Calculated properties

When Nb5Ir [Cmmm] is calculated with r2SCAN, the interband ε2 (0.5 eV) is 106, the interband ε2 (0.75 eV) is 70, the interband ε2 (1 eV) is 55, the interband ε2 (1.25 eV) is 48, the interband ε2 (1.5 eV) is 45 and the interband ε2 (2 eV) is 31. When Ir2In2B [Immm] is calculated with r2SCAN, the interband ε2 (0.5 eV) is 61, the interband ε2 (0.75 eV) is 27, the interband ε2 (1 eV) is 18, the interband ε2 (1.25 eV) is 13, the interband ε2 (1.5 eV) is 9.7 and the interband ε2 (2 eV) is 7.5. When La3MgZn4 [R-3m] is calculated with r2SCAN, the interband ε2 (0.5 eV) is 81, the interband ε2 (0.75 eV) is 47, the interband ε2 (1 eV) is 39, the interband ε2 (1.25 eV) is 27, the interband ε2 (1.5 eV) is 31 and the interband ε2 (2 eV) is 25. When La4Pd3Sb8 [P-4m2] is calculated with r²SCAN+rVV10, the interband ε2 (3 eV) is 11 and the interband ε2 (5 eV) is 7.9.